First-principles data

Hf$_{3}$Pd$_{4}$Ge (hafnium palladium germanide) (space group #229) was studied in the RPA on formation and cohesion (on r2SCAN's orbitals), where its energy of formation from the elements within the RPA equals -0.44 eV per atom and its E$_{coh}$ (RPA) equals 5.09 eV per atom.
Within the RPA on formation and cohesion (on r2SCAN's orbitals), Zr3Nb2Ge3 (space group C2/m) (remark: from hcp Zr) is found to have an energy of formation from the elements within the RPA of -0.73 eV per atom.
Within the RPA on formation and cohesion (on r2SCAN's orbitals), AlGe5 (space group Imm2) is found to have an energy of formation from the elements within the RPA of 0.09 eV per atom and an E$_{coh}$ (RPA) of 3.67 eV per atom.
ilmenite-type CuVO3 (space group R-3) was studied in the RPA on formation and cohesion (on r2SCAN's orbitals), where its energy of formation from the elements within the RPA equals -1.81 eV per atom.
Within the RPA on formation and cohesion (on r2SCAN's orbitals), beta-magnesium arsenide (space group #164) is found to have an energy of formation from the elements within the RPA of -0.77 eV per atom and an E$_{coh}$ (RPA) of 2.72 eV per atom. Experiment gives Mg3As2 (phase not stated) a formation enthalpy of -371.5 kJ/mol (298 K).
Within the RPA on formation and cohesion (on r2SCAN's orbitals), Zn3TeO6 (space group R3) is found to have an energy of formation from the elements within the RPA of -1.53 eV per atom and an E$_{coh}$ (RPA) of 3.56 eV per atom.
TiW$_{2}$CoB$_{3}$ (titanium tungsten cobalt boride) (space group #63) was studied in the RPA on formation and cohesion (on r2SCAN's orbitals) (remark: from hcp Ti and ferromagnetic hcp Co), where its energy of formation from the elements within the RPA equals -0.58 eV per atom.
ScZnPS (space group P3m1) was studied in the RPA on formation and cohesion (on r2SCAN's orbitals), where its energy of formation from the elements within the RPA equals -1.29 eV per atom and its E$_{coh}$ (RPA) equals 4.07 eV per atom.
Within the RPA on formation and cohesion (on r2SCAN's orbitals), Be$_{2}$SbO$_{3}$F (space group #146) is found to have an energy of formation from the elements within the RPA of -2.51 eV per atom and an E$_{coh}$ (RPA) of 4.97 eV per atom.
Within the RPA on formation and cohesion (on r2SCAN's orbitals), B$_{6}$Sb (space group #166) is found to have an energy of formation from the elements within the RPA of -0.02 eV per atom and an E$_{coh}$ (RPA) of 5.21 eV per atom.
kesterite Ag$_{2}$ZnSiS$_{4}$ was studied in the RPA on formation and cohesion (on r2SCAN's orbitals), where its energy of formation from the elements within the RPA equals -0.63 eV per atom and its E$_{coh}$ (RPA) equals 3.38 eV per atom.
Within the RPA on formation and cohesion (on r2SCAN's orbitals), kotulskite (PdTe) (space group P63/mmc) is found to have an energy of formation from the elements within the RPA of -0.34 eV per atom and an E$_{coh}$ (RPA) of 3.24 eV per atom. Experimentally, PdTe (P63/mmc) has a formation enthalpy of -0.195 eV/atom (kotulskite, 298.15 K) and a cohesive energy of 626 kJ/mol, or 3.24 eV per atom (heats of formation).